DFT results

crystal, space group, case, method, result
CdSn3Mg2O6, P4mm, -, DFT (LDA), conduction-band effective mass 0.61 mₑ
silver copper sulfide, No. 63, "-3.6% biaxial strain in the (010) plane, other dimensions held", DFT-PBE, mean in-plane normal stress in the tension-positive convention -4.336 GPa
CuZn6O7, No. 160, -, DFT (LDA), atomic volume 11 Å³ per atom
Si2CGe, I-42d, -1% biaxial strain in the (001) plane, DFT-r2SCAN, lattice strain Δd/d_0 of the (001) planes 0.745 %